Calculated properties

[HSE06] triclinic bismuth niobate (remark: doubtful: it includes the strain energy of another functional's geometry): E_form = -2.20 eV atom⁻¹
[r²SCAN] B1 niobium carbide: unit-cell parameter a = 13.45 Å; vs lab value: a = 4.47 Å (fcc, 298 K)
[r²SCAN] trigonal Co5Ag2Cu [P3m1], Cd-on-Ag substitution (next to 6 Ag and 6 Co), Cd doping level: 25%: electronic density of states near the Fermi level (within about 0.4 eV) = 0.658 states/eV per atom, near-E_F spin polarization = -61.27 %, net spin magnetisation per cell = 18.44 Bohr magnetons, largest local magnetic moment (spin contribution) = 2.087 Bohr magnetons
[PET-MAD-S 1.6 (machine-learned potential)] Mg4PdAg2 [R-3m], Cd substituting for Ag, 1 in 8: substitutional energy = 0.33 eV